aqueous [Cr(H2PO4)2(H2O)4]⁺, octahedral, quartet, ligand bound by 2 phosphoryl O, protonated at phosphoryl O ×4; ligand, in any protonation state: phosphate | B3LYP-D4/C-PCM with no outer waters | r_min(Cr–O_phosphoryl) 1.934 angstrom | maximum Cr–O_phosphoryl distance 1.945 angstrom | shortest Cr–OH2 bond length 2.020 angstrom | longest Cr–OH2 bond length 2.030 angstrom